Calculated properties

We ran r2SCAN meta-GGA on IrLa2Si (space group Amm2, orthorhombic) and found that its ρλ figure of merit along the worst transport axis is 55.9 ×10⁻¹⁶ Ω m².